Calculated properties

Formula  Space group  System  Method  Result
ZrTiSeTe3  Pm  Fe substituting for Ti, 25% Fe  r2SCAN+rVV10  lattice parameter along the a axis 6.563 angstrom; unit cell dimension b 3.839 angstrom; length of lattice vector c 6.627 angstrom; average of the 6 shortest interatomic distances from the doping site 2.728 angstrom; change in cell volume per atom -0.436 %
MnRh5Se8  I-4m2, no. 119  -  PBEsol  lattice parameter along the a axis 7.243 angstrom; length of lattice vector c 10.24 angstrom
H6PbSr  R-3, no. 148  -  r2SCAN  lattice parameter along the a axis 6.987 angstrom; length of lattice vector c 6.751 angstrom; crystallographic density Dx 5.251 g cm⁻³; mean NN distance 2.024 angstrom; mean nearest-neighbour (NN) distance of lead for a coordination number of 6 1.944 angstrom
α-cristobalite GeO2  P41212  Sb substituting for Ge, 1 in 8  r2SCAN  lattice parameter along the a axis 5.007 angstrom; length of lattice vector c 7.512 angstrom; average of the 4 shortest interatomic distances from the doping site 1.975 angstrom; change in cell volume per atom 6.346 %